compound	space group	method	⟨d⟩ from the Cr site to its 4 NNs [Å]
monoclinic lanthanum chromate(V) (LaCrO4)	#15	DFT-r2SCAN	1.717